Simulation summary

According to r²SCAN+rVV10, averaged at 300 K, HgZn2F6 (Pnma) has a mean hole mass of 3.25 mₑ.
At the r²SCAN+rVV10, averaged at 300 K level, SbO(AsO4) (P212121) shows a mean hole mass of 7.38 mₑ.
According to r²SCAN+rVV10, averaged at 300 K, Li2PbF6 (P-31m) has a mean hole mass of 7.19 mₑ.
According to a calculation of effective masses (r²SCAN on HSE06+D3's structure, without spin-orbit coupling), PbAsO3Br (R-3) has a mean hole mass of 1.46 mₑ, a density-of-states mass of the electrons of 0.51 mₑ, an electron mass in the lightest direction of 0.44 mₑ, an electron mass in the heaviest direction of 0.73 mₑ, an electrons' distance to the next band at their edge of 1.46 eV and a density-of-states mass of the holes of 5.19 mₑ.
At the r²SCAN+rVV10, averaged at 300 K level, NaLi2BiCl6 (R-3) shows a mean hole mass of 4.61 mₑ.
At the r²SCAN+rVV10, averaged at 300 K level, BiCdO2Br (P21/m) shows a mean hole mass of 1.80 mₑ.
At the a calculation of effective masses (r²SCAN on HSE06+D3's structure, without spin-orbit coupling) level, scheelite-type PbWO4 shows a mean hole mass of 1.61 mₑ, a density-of-states mass of the electrons of 4.53 mₑ, an electron mass in the lightest direction of 0.76 mₑ, an electron mass in the heaviest direction of 18.08 mₑ, an electrons' distance to the next band at their edge of 0.59 eV and a density-of-states mass of the holes of 4.71 mₑ.
At the r²SCAN+rVV10, averaged at 300 K level, LiGaO2 (Pna21) shows a mean hole mass of 1.88 mₑ.
At the r²SCAN+rVV10, averaged at 300 K level, HfSnO4 (Cmmm) shows a mean hole mass of 1.81 mₑ.
According to r²SCAN+rVV10, averaged at 300 K, ZrSnO4 (P2/c) has a mean hole mass of 2.88 mₑ.
According to r²SCAN+rVV10, averaged at 300 K, HgTi(AsO4)2 (C2/m) has a mean hole mass of 2.23 mₑ.
According to r²SCAN+rVV10, averaged at 300 K, LiSbClF5 (P1) has a mean hole mass of 7.97 mₑ.